formula  case  method  remark  result
bare (-111) surface of the monoclinic polymorph of HfO2  ordered monolayer of the phosphonic acid C12H11O3P (R-PO(OH)2 → RPO3H* + H*, R = biphenyl-4-yl, H* on a surface anion)  rev-vdW-DF2  this kind of calculation missed its lab check; at one density or more, a proton has passed between the heads, so the equation gives their average form  surface density that minimises the energy per molecule, of the two values 2.29 and 4.58 2.29 molecules/nm²
bare α-Al2O3(0001)  ordered monolayer of the phosphonic acid C18H39O3P (R-PO(OH)2 → RPO3H* + H*, R = octadecyl, H* on a surface anion)  BEEF-vdW on rev-vdW-DF2 geometries  this kind of calculation missed its lab check; at one density or more, protons moved, so the layer isn't quite the equation's product; at one density or more, includes a rearrangement of the surface  coverage Γ of lowest E per molecule (tested at 2.56, 3.41 and 5.11) 2.56 molecules/nm²
clean Mo(110)  ordered monolayer of the thiol C12H10S (R-SH → RS* + ½ H2, R = biphenyl-4-yl)  optB88-vdW on rev-vdW-DF2 geometries  this kind of calculation missed its lab check  coverage Γ of lowest E per molecule (tested at 3.58, 4.09 and 4.77) 3.58 molecules/nm²
clean Cu(111)  ordered monolayer of the alcohol C12H26O (R-OH → RO* + ½ H2, R = dodecyl)  rev-vdW-DF2  this kind of calculation missed its lab check  coverage Γ of lowest E per molecule (tested at 3.64, 4.55 and 5.21) 3.64 molecules/nm²
clean W(110)  ordered monolayer of the alcohol C4H10O (R-OH → RO* + ½ H2, R = butyl)  r2SCAN+rVV10 on rev-vdW-DF2 geometries  this kind of calculation missed its lab check  coverage Γ of lowest E per molecule (tested at 3.54, 4.04 and 4.72) 3.54 molecules/nm²
bare anatase TiO2(101) slab  ordered monolayer of the amine C6H7N (R-NH2 → RNH2*, R = phenyl)  rev-vdW-DF2  this kind of calculation missed its lab check  coverage Γ of lowest E per molecule (tested at 2.58, 3.45 and 5.17) 2.58 molecules/nm²
bare Cu2O(111)  ordered monolayer of the thiol C6H6S (R-SH → RS* + H*, R = phenyl, H* on a surface anion)  BEEF-vdW on rev-vdW-DF2 geometries  this kind of calculation missed its lab check; a non-stoichiometric surface may be more stable; at one density or more, the molecules pull a cation off the surface, and may etch it; at one density or more, includes a rearrangement of the surface  surface density that minimises the energy per molecule, of the two values 3.23 and 4.84 3.23 molecules/nm²
clean Ru(0001)  ordered monolayer of the phosphonic acid C4H11O3P (R-PO(OH)2 → RPO3* + H2, R = butyl)  r2SCAN+rVV10 on rev-vdW-DF2 geometries  this kind of calculation missed its lab check  coverage Γ of lowest E per molecule (tested at 3.17, 3.97 and 4.54) 3.97 molecules/nm²